DFT results

[DFT-PBEsol] α-cristobalite silicon(IV) oxide, Pd atom occupying a Si lattice site, 1 in 8: total spin magnetic moment of the cell = 2 μ_B, maximum spin magnetic moment on a single atom = 0.684 μ_B
[PBEsol+SOC] GeAs2Te4 in R-3m, Mn atom occupying a Ge lattice site, 1 in 4: total spin magnetic moment of the cell = 4.993 μ_B, maximum spin magnetic moment on a single atom = 4.023 μ_B, maximum absolute m_orb over all atomic sites = 0.040 μ_B
[rev-vdW-DF2] Hf2SSe3 in P3m1, Ta atom occupying a Hf lattice site (next to 3 S and 3 Se), 1 in 8 (remark: doubtful: the moment doesn't fit the electron count, so bands are partly filled on this k-mesh): total spin magnetic moment of the cell = 0.737 μ_B, maximum spin magnetic moment on a single atom = 0.312 μ_B
[DFT-r2SCAN] Ca4NBiSe in Cmcm, Sn atom occupying a Bi lattice site, 1 in 4 (remark: doubtful: the moment doesn't fit the electron count, so bands are partly filled on this k-mesh): total spin magnetic moment of the cell = 0.833 μ_B, maximum spin magnetic moment on a single atom = 0.296 μ_B
[BEEF-vdW] Ca2Sn3O8 in C2/m, Ga substituting for Sn (site 1 of 2), 1 in 6: total spin magnetic moment of the cell = 0.998 μ_B, maximum spin magnetic moment on a single atom = 0.147 μ_B
[DFT-PBEsol] Al3B2N5 in R3m, neutral Al vacancy (site 2 of 3), 40-atom cell (remark: doubtful: the moment doesn't fit the electron count, so bands are partly filled on this k-mesh): total spin magnetic moment of the cell = 1.875 μ_B, maximum spin magnetic moment on a single atom = 0.586 μ_B
[DFT-PBEsol] high-pressure clinoenstatite (magnesium metasilicate) in C2/c, Sb atom occupying a Si lattice site, 12.5% Sb: total spin magnetic moment of the cell = 1 μ_B, maximum spin magnetic moment on a single atom = 0.202 μ_B
[r2SCAN+rVV10] InGaAl2N4 in P-42c, neutral Ga vacancy, 32-atom cell: total spin magnetic moment of the cell = 1 μ_B, maximum spin magnetic moment on a single atom = 0.206 μ_B
[DFT-r2SCAN] Mn2CoAl in F-43m, Zn substituting for Al, 25% Zn (remark: doubtful: the run may have ended in a false, metastable or unconverged electronic or spin state): total spin magnetic moment of the cell = 31 μ_B, maximum spin magnetic moment on a single atom = 3.604 μ_B
[PBEsol+U] Mn4SnO8 in C2/m, neutral Mn vacancy (4-fold site), 26-atom cell (remark: not the ground state): total spin magnetic moment of the cell = 25 μ_B, maximum spin magnetic moment on a single atom = 4.152 μ_B
[GAM] wurtzite-derived Zn2PN3, Ge atom occupying a P lattice site, 1 in 6 (remark: doubtful: the moment doesn't fit the electron count, so bands are partly filled on this k-mesh): total spin magnetic moment of the cell = 0.532 μ_B, maximum spin magnetic moment on a single atom = 0.059 μ_B
[r2SCAN+D3(BJ)] Mg3Cd3STe5 in P3m1, In substituting for Cd (next to 3 S and 1 Te), 1 in 12 (remark: doubtful: the moment doesn't fit the electron count, so bands are partly filled on this k-mesh): total spin magnetic moment of the cell = 0.556 μ_B, maximum spin magnetic moment on a single atom = 0.136 μ_B
[r2SCAN+D3(BJ)-ATM] mercury(II) telluride in F-43m, Ge atom occupying a Te lattice site, 1 in 27 (remark: doubtful): total spin magnetic moment of the cell = 0.498 μ_B, maximum spin magnetic moment on a single atom = 0.058 μ_B
[DFT-HSE06] lutetium vanadate in Cmcm, Ti atom occupying a vanadium lattice site, 1 in 6: total spin magnetic moment of the cell = 1 μ_B
[LDA+U] Cu2O in Pn-3m, As substituting for Cu, 1 in 16 (remark: doubtful: the moment doesn't fit the electron count, so bands are partly filled on this k-mesh): total spin magnetic moment of the cell = 1.851 μ_B, maximum spin magnetic moment on a single atom = 0.317 μ_B
[AM05] Al2PAs in P1, neutral P vacancy (site 3 of 4), 32-atom cell (remark: doubtful: the moment doesn't fit the electron count, so bands are partly filled on this k-mesh): total spin magnetic moment of the cell = 0.556 μ_B, maximum spin magnetic moment on a single atom = 0.113 μ_B